First-principles data

Compound & System & Method & Remark & Result \\
\hline
dissociative electron capture by gaseous Cr(CO)$_{6}$ to form the Cr(CO)$_{5}$⁻ anion and neutral CO & - & ωB97M-V//ωB97X-D3(BJ) & not checked against measurements & minimum energy thermochemically required for the reaction at 0 K -0.25 eV \\
the gas-phase dissociation Sc(SH)2⁺ → Sc(SH) + SH⁺ & - & ωB97M-V//ωB97X-D3(BJ) & not checked against measurements; a ground state's spin is unsure; spin-contaminated & energy of dissociation at 0 K 7.35 eV \\
C vacancy near the interface of SiO2 on 4H-SiC(11-20) & 4H-SiC region, 5.3 Å from interface no. 2, 4 Si in the site's first coordination shell & DFT-HSE06 & one site in one model; this method missed its lab check & (+1/0) charge transition level above the a-SiO$_{2}$ VBM 3.72 eV; (+1/0) charge transition level below the CBM of amorphous SiO$_{2}$ 3.75 eV; 0/-2 trap level above the valence band edge of 4H-SiC 2.79 eV; ε(0/-2) relative to the conduction band minimum of 4H-SiC, measured downward 0.34 eV; (0/-2) charge transition level above the a-SiO$_{2}$ VBM 4.92 eV; (0/-2) charge transition level below the CBM of amorphous SiO$_{2}$ 2.55 eV \\
gaseous BMe3(PH3) & name: trimethyl(phosphine)boron & ωB97M-V//ωB97X-D3(BJ) & not checked against measurements & vertical ionization potential 9.85 eV; adiabatic ionisation energy 8.71 eV \\